{"formula": "aluminum (Al)", "sg": "Fm3̄m, no. 225", "case": "unsupported Ø 1 nm nanowire with [110] axial orientation, made, 14 atoms per repeat, 300 K, current along the wire", "xc": "PBEsol on rescaled r²SCAN geometries", "remark": "not checked against measurements", "ballistic conductance [G₀]": 16.9, "conductance per unit cross-section in the ballistic limit [×10¹⁵ S/m²]": 1.64, "ballistic G/A as a fraction of the bulk value": 1.13, "σ/σ_bulk in the constant relaxation time approximation with τ = τ_bulk": 0.961}
{"formula": "reaction Si2* → 2 Si* on Si-terminated tetragonal MoSi2(112)", "xc": "rev-vdW-DF2", "remark": "this method missed its lab check; the surface itself rearranges; the saddle has no imaginary mode on a rigid slab", "activation energy from the adsorbed reactant [eV]": 0.22}
{"formula": "gaseous SnCl2(OtBu)", "case": "name: (tert-butoxo)dichlorotin", "xc": "ωB97M-V//ωB97X-D3(BJ)", "remark": "the ion is at best metastable", "energy change of the cation on relaxation from the neutral geometry [eV]": -0.99}
{"formula": "CH₃CHCHC(CH₃)O on Al/Ir-terminated IrAl(110)", "xc": "rev-vdW-DF2", "remark": "this method missed its lab check on binding energies", "harmonic free energy of adsorption at 10 Pa and 200 °C [eV]": -0.39, "harmonic free energy of adsorption at 10 Pa and 300 °C [eV]": -0.08, "harmonic free energy of adsorption at 10 Pa and 400 °C [eV]": 0.23}
{"formula": "zinc-blende InP", "sg": "F-43m", "case": "As on In's site, neutral", "xc": "DFT-PBEsol", "remark": "from a small supercell, whose images affect the defect strongly", "isotropic on-site force constant of As [eV/Å²]": 7.5}
{"formula": "amorphous InGaZnO4", "case": "Ga atom (bonded to 4 O at 1.80 to 1.86 Å), defect-free, quenched sample 1", "xc": "HSE06 on r²SCAN geometries", "remark": "such values missed their lab check; a learned potential made the glass", "C_Q(⁷¹Ga) [MHz]": 12.8}
{"formula": "Sn-doped β-Ga₂O₃ (C2/m, 8.33% of Ga sites substituted, 3.2×10²¹ cm⁻³)", "case": "periodic array of neutral dopants, site beside 6 O, at the undoped r2SCAN lattice, site symmetry m, no spin-orbit coupling", "xc": "TASK on r²SCAN geometries", "remark": "the same calculation in HSE06 missed its lab check", "rigid-band optical effective mass of the undoped host along the a axis at the same electron density [m_0]": 0.648, "m_opt,b of the pristine host under rigid-band electron doping to the same carrier concentration [m_0]": 0.576, "rigid-band electron optical mass normal to the (001) plane of the dopant-free host at the same carrier concentration [m_0]": 0.571}
{"formula": "alpha-cristobalite SiO₂(101) with a surface Cl concentration of 4.9 atoms nm⁻²", "case": "reaction Cl* + aniline → NHPh* + HCl, 1.63 nm² cell", "xc": "r²SCAN+rVV10", "remark": "not checked against measurements", "adsorbed-product state energy with respect to the isolated reactants [eV]": -0.21, "ΔE_r for non-interacting reactants going to non-interacting products [eV]": 0.10, "product desorption energy [eV]": 0.31}